Simulation summary

With r²SCAN+rVV10, we obtain for wurtzite AlN co-doped with B (4.17% of cation sites) and Y (4.17% of cation sites) (fully relaxed, single Al$_{44}$B$_2$Y$_2$N$_{48}$ SQS) a mean Born effective charge of Al (perpendicular to c) of 2.54 e, a mean Born effective charge of Al (along c) of 2.70 e, a mean Born effective charge of B (perpendicular to c) of 2.46 e, a mean Born effective charge of B (along c) of 2.28 e, a mean Born effective charge of Y (perpendicular to c) of 3.19 e and a mean Born effective charge of Y (along c) of 3.27 e.

With r²SCAN+rVV10 + harmonic transition-state theory on rescaled r²SCAN geometries and vibrations, we obtain for interstitial I (I_i) diffusion in iridium (Ir) (Fm-3m, No. 225) (via a kick-out step in which I replaces a lattice Ir atom) (remark: not checked against measurements; the small cell strains the interstitial, raising its energy; the small cell strains the saddle, raising its energy; most of the impurity would be trapped at vacancies, so a measured diffusivity would be lower) a log10 of the diffusivity in m²/s (100 °C) of -29.3, a log10 of the diffusivity in m²/s (400 °C) of -18.8, a log10 of the diffusivity in m²/s (800 °C) of -14.0, an activation energy of diffusion (Arrhenius slope at 400 °C) of 1.74 eV and a log10 of the diffusion prefactor D0 in m²/s (400 °C) of -5.8.

Calculations on one impact of a neutral 35 eV Ar atom on F-passivated 2×1 Si(100) surface with each dimer atom capped by a single F (incident along the normal, aimed at a point 0.1 Å from the highest Si atom, on a line that passes 0.59 Å from F 1.5 Å above the top and 0.10 Å from Si at the top, slab at 0 K, at the moment of the greatest force on the projectile) with r²SCAN molecular dynamics (remark: one trajectory, not a mean) yield a force on the projectile of 33.4 eV/Å, a distance from the projectile to the nearest F atom of 1.49 Å, a depth of the projectile (below the host's highest atom, negative above it) of -2.50 Å and a kinetic energy of the projectile of 16.35 eV.

With RPBE//rev-vdW-DF2, we obtain for conversion of one Mo(PF$_3$)$_6$(g) with 6 H$_2$O$_2$(g) to Mo(s), releasing 6 POF$_3$(g) and 6 H$_2$O(g) (remark: this method missed its lab check, putting depositions too far uphill) an electronic reaction energy of -20.37 eV, a reaction free energy with each gas at 1 bar (200 °C) of -23.85 eV, a reaction free energy with each gas at 1 bar (300 °C) of -24.52 eV and a reaction free energy with each gas at 1 bar (400 °C) of -25.17 eV.